DFT results

| formula | symmetry | system | theory | calculated minimum direct band gap [eV] |
|---|---|---|---|---|
| RbTlO2 (rubidium thallium oxide) | R-3m | - | DFT-LDA | 1.043 |
| antimony nitride | C2/m | - | DD-r²SCANH | 2.570 |
| BiY2SbTe6 | Pm | - | GLLB-SC | 1.135 |
| magnesium boron nitride | P4/mmm | ε_biax = -1% in the (001) plane | HSE06 hybrid DFT | 1.599 |